We ran r2SCAN + SOC on CsAlP2S7 (space group C2, No. 5) and found that its valence spin splitting is 0.00 meV and its conduction spin splitting is 3 meV.

When Ba(AsF3)(AsF6)2 (space group P212121) is calculated with r2SCAN + SOC, the valence spin splitting is 0.00 meV and the conduction spin splitting is 0.00 meV.

We ran r2SCAN + SOC on C14H12BNO8 (space group P-1, No. 2) and found that its valence spin splitting is 0.00 meV, its valence spin splitting coefficient α is 0.00 eV Å, its conduction spin splitting is 0.00 meV and its conduction spin splitting coefficient α is 0.00 eV Å.

When Ca2BiInO6 (space group R-3, No. 148) is calculated with r2SCAN + SOC, the valence spin splitting is 0.00 meV, the valence spin splitting coefficient α is 0.00 eV Å, the conduction spin splitting is 0.00 meV and the conduction spin splitting coefficient α is 0.00 eV Å.

We ran r2SCAN + SOC on LiCd2InS4 (space group Cm, No. 8) and found that its valence spin splitting is 0.00 meV, its valence spin splitting coefficient α is 0.08 eV Å and its conduction spin splitting is 0.00 meV.

When CsSbF4 (space group Pbam, No. 55) is calculated with r2SCAN + SOC, the valence spin splitting is 0.00 meV, the valence spin splitting coefficient α is 0.00 eV Å, the conduction spin splitting is 0.00 meV and the conduction spin splitting coefficient α is 0.00 eV Å.

When GaTe (space group C2/m, No. 12) is calculated with r2SCAN + SOC, the valence spin splitting is 0.00 meV, the valence spin splitting coefficient α is 0.00 eV Å, the conduction spin splitting is 0.00 meV and the conduction spin splitting coefficient α is 0.00 eV Å.

When ordered CsHg0.5Zn0.5F3 (space group Fm-3m, No. 225) is calculated with r2SCAN + SOC, the valence spin splitting is 0.00 meV, the valence spin splitting coefficient α is 0.00 eV Å, the conduction spin splitting is 0.00 meV and the conduction spin splitting coefficient α is 0.00 eV Å.

When PbC4N6 (space group Pnma, No. 62) is calculated with r2SCAN + SOC, the valence spin splitting is 0.00 meV, the valence spin splitting coefficient α is 0.00 eV Å, the conduction spin splitting is 0.00 meV and the conduction spin splitting coefficient α is 0.00 eV Å.

When RbCdBr2F (space group P2_1/m, No. 11) is calculated with r2SCAN + SOC, the valence spin splitting is 0.00 meV, the valence spin splitting coefficient α is 0.00 eV Å, the conduction spin splitting is 0.00 meV and the conduction spin splitting coefficient α is 0.00 eV Å.

When Bi2TeSeCl2 (space group P3m1, No. 156) is calculated with r2SCAN + SOC, the valence spin splitting is 100 meV, the conduction spin splitting is 180 meV and the conduction spin splitting coefficient α is 1.8 eV Å.

We ran r2SCAN + SOC on AgZnF3 (space group R-3c, No. 167) and found that its valence spin splitting is 0.00 meV, its valence spin splitting coefficient α is 0.00 eV Å, its conduction spin splitting is 0.00 meV and its conduction spin splitting coefficient α is 0.00 eV Å.

When AsSBr (space group P2_1/c, No. 14) is calculated with r2SCAN + SOC, the valence spin splitting is 0.00 meV, the valence spin splitting coefficient α is 0.00 eV Å, the conduction spin splitting is 0.00 meV and the conduction spin splitting coefficient α is 0.00 eV Å.

We ran r2SCAN + SOC on Cu2ZrSe2S (space group C2/m, No. 12) and found that its valence spin splitting is 0.00 meV, its valence spin splitting coefficient α is 0.00 eV Å, its conduction spin splitting is 0.00 meV and its conduction spin splitting coefficient α is 0.00 eV Å.

We ran r2SCAN + SOC on LiTlP2O7 (space group P2_1, No. 4) and found that its valence spin splitting is 10 meV, its valence spin splitting coefficient α is 0.08 eV Å and its conduction spin splitting is 0.00 meV.

We ran r2SCAN + SOC on C2H8CdCl2N4S2 (space group Pmn2_1, No. 31) and found that its valence spin splitting is 0.00 meV and its conduction spin splitting is 0.00 meV.

We ran r2SCAN + SOC on ordered BaHf0.25Ti0.75O3 (space group I4mm, No. 107) and found that its valence spin splitting is 0.00 meV and its conduction spin splitting is 0.00 meV.

We ran r2SCAN + SOC on CaIr2P2 (space group P3_221, No. 154) and found that its valence spin splitting is 120 meV and its conduction spin splitting is 180 meV.

When ordered Zr0.5Ti0.5O2 (space group Cmmm, No. 65) is calculated with r2SCAN + SOC, the valence spin splitting is 0.00 meV, the valence spin splitting coefficient α is 0.00 eV Å, the conduction spin splitting is 0.00 meV and the conduction spin splitting coefficient α is 0.00 eV Å.

We ran r2SCAN + SOC on Bi2AlS4Cl (space group C2/m) and found that its valence spin splitting is 0.00 meV, its valence spin splitting coefficient α is 0.00 eV Å, its conduction spin splitting is 0.00 meV and its conduction spin splitting coefficient α is 0.00 eV Å.

When LaLuS3 (space group Cmcm, No. 63) is calculated with r2SCAN + SOC, the valence spin splitting is 0.00 meV, the valence spin splitting coefficient α is 0.00 eV Å, the conduction spin splitting is 0.00 meV and the conduction spin splitting coefficient α is 0.00 eV Å.

When LiTl3Zr2S6 (space group C2/m) is calculated with r2SCAN + SOC, the valence spin splitting is 0.00 meV, the valence spin splitting coefficient α is 0.00 eV Å, the conduction spin splitting is 0.00 meV and the conduction spin splitting coefficient α is 0.00 eV Å.

We ran r2SCAN + SOC on Na5BiSe4 (space group Immm, No. 71) and found that its valence spin splitting is 0.00 meV, its valence spin splitting coefficient α is 0.00 eV Å, its conduction spin splitting is 0.00 meV and its conduction spin splitting coefficient α is 0.00 eV Å.

We ran r2SCAN + SOC on Pb2CeF8 (space group C2/m, No. 12) and found that its valence spin splitting is 0.00 meV, its valence spin splitting coefficient α is 0.00 eV Å, its conduction spin splitting is 0.00 meV and its conduction spin splitting coefficient α is 0.00 eV Å.

We ran r2SCAN + SOC on LiSrScF6 (space group P-31c, No. 163) and found that its valence spin splitting is 0.00 meV, its valence spin splitting coefficient α is 0.00 eV Å, its conduction spin splitting is 0.00 meV and its conduction spin splitting coefficient α is 0.00 eV Å.

We ran r2SCAN + SOC on PdO2 (space group P-3m1, No. 164) and found that its valence spin splitting is 0.00 meV, its valence spin splitting coefficient α is 0.00 eV Å, its conduction spin splitting is 0.00 meV and its conduction spin splitting coefficient α is 0.00 eV Å.

When ScAl2F9 (space group P-3m1, No. 164) is calculated with r2SCAN + SOC, the valence spin splitting is 0.00 meV, the valence spin splitting coefficient α is 0.00 eV Å, the conduction spin splitting is 0.00 meV and the conduction spin splitting coefficient α is 0.00 eV Å.

When Rb2CdBr2Cl2 (space group I4/mmm, No. 139) is calculated with r2SCAN + SOC, the valence spin splitting is 0.00 meV, the valence spin splitting coefficient α is 0.00 eV Å, the conduction spin splitting is 0.00 meV and the conduction spin splitting coefficient α is 0.00 eV Å.

We ran r2SCAN + SOC on K5BiO5 (space group C2, No. 5) and found that its valence spin splitting is 2 meV, its conduction spin splitting is 0.00 meV and its conduction spin splitting coefficient α is 0.06 eV Å.

We ran r2SCAN + SOC on YAl3O6 (space group C2/c, No. 15) and found that its valence spin splitting is 0.00 meV, its valence spin splitting coefficient α is 0.00 eV Å, its conduction spin splitting is 0.00 meV and its conduction spin splitting coefficient α is 0.00 eV Å.

When CsBiTeO6 (space group P312, No. 149) is calculated with r2SCAN + SOC, the valence spin splitting is 0.00 meV and the conduction spin splitting is 0.00 meV.

When BaP3 (space group P2_1/c, No. 14) is calculated with r2SCAN + SOC, the valence spin splitting is 0.00 meV, the valence spin splitting coefficient α is 0.00 eV Å, the conduction spin splitting is 0.00 meV and the conduction spin splitting coefficient α is 0.00 eV Å.